DFT results

[DFT-HSE06] RuAuZn2 (P4/mmm), neutral Zn-on-Au antisite, 32-atom cell, from the pure elements (remark: doubtful: it includes the strain energy of another functional's geometry): energy of formation = -0.09 eV
[DFT-PBEsol] Al2BAs3 (I-4m2), neutral B vacancy, 30-atom cell, from the pure elements: energy of formation = 0.96 eV